Calculated properties

amorphous InGaZnO4 (cooled at 3 K/ps), O atom (neighbours Ga at 1.90 Å (which has 3 O), Zn at 1.97 Å (4 O), In at 2.19 Å (5 O), In at 2.32 Å (5 O); 2.32 Å from the defect) at an O vacancy (charge +1; the missing O was bonded to 1 In, 1 Ga and 2 Zn; nearest metals Ga at 1.6 Å, In at 2.1 Å, Zn at 2.5 Å, Zn at 2.5 Å and Zn at 3.7 Å) by LAK on r2SCAN geometries (remark: not checked against measurements; a learned potential made the glass; this form is never the stable one in HSE06) → isotropic component of the ¹⁷O hyperfine tensor -70.4 MHz, principal ¹⁷O hyperfine coupling constant of smallest magnitude -59.6 MHz, intermediate-magnitude principal component of the oxygen-17 hyperfine interaction -60.0 MHz, ¹⁷O hyperfine coupling Azz (largest-magnitude principal value) -91.7 MHz